r²SCAN predicts that CuAgC4N6 in Amm2 (-1% biaxial strain in the (001) plane) has a theoretical Eg (direct) of 2.679 eV.
rMGGAC predicts that ordered Mg0.5Cd0.5Ag in P4/mmm, no. 123 (remark: doubtful) has a mean Fermi velocity ⟨vF⟩ of 12.54 10⁵ m/s.
r²SCAN+D3(BJ)-ATM predicts that Hf5C4O in Immm has a mean atomic volume of 12.3 Å^3/atom.
r²SCAN+D3(BJ)-ATM gives ZrTa3Pt2Ge4 in P1, no. 1 a theoretical electronic band gap of 0.00 eV.
GGA-PBEsol gives WSi in P213 a mean atomic volume of 14.3 Å^3/atom.
r²SCAN gives CdSbO2Cl in C2/m, no. 12 an electron band mass of 0.59 m0.
GGA-PBEsol gives PtCoNi2Si8 in R-3m, no. 166 (external pressure of 6 GPa) a density of electronic states g(E) within roughly 0.4 eV on either side of the Fermi level of 0.212 states/eV per atom.
BEEF-vdW predicts that NbTiN in P4/nmm, no. 129 has a bulk modulus K of 195 GPa.
GGA-PBEsol gives BaAl2ZrO6 in P4/mmm, no. 123 (external pressure of 5 GPa) a theoretical Eg (direct) of 2.144 eV.
evGW0@r²SCAN predicts that gold(III) chloride (AuCl3) in P21/c, no. 14 (uniaxial strain ∥ [100]: -1%) has a theoretical electronic band gap of 4.01 eV.
vdW-DF3-opt2 gives Pb3HgS4 in P4/mmm, no. 123 a density of electronic states g(E) within roughly 0.2 eV on either side of the Fermi level of 0.089 states/eV per atom.
r²SCAN predicts that GaAlBSb3 in Cm (P1 order with 57% unlike pairs) has an energy relative to the ordered Cm structure of 25.25 meV atom⁻¹.